Crystal  System  Functional  Remark  Enthalpy of mixing from the two-dimensional end members MoS2 and MoSe2 of the same structure type [meV/atom]
Mo3Se5S  ultrathin sheet  PBEsol  doubtful: it includes the strain energy of another functional's geometry  -0.139